Calculated properties

Crystal, Case, Functional, Remark, "Et − EV (+1/0, ML WS₂) [eV]", (+1/0) defect level below EC of 1L WS₂ [eV], +1/0 CTL referenced to the VBM of amorphous HfO₂ [eV], "EC − Et (+1/0, a-HfO₂) [eV]"
an O vacancy near the interface of amorphous HfO2 on monolayer WS2, "4.3 Å into the amorphous HfO2 from interface 2, at a site bonded to 4 Hf", HSE06+D3(BJ), one site in one model; one charge is only metastable; this method missed its lab check, 2.57, -0.50, 3.89, 1.67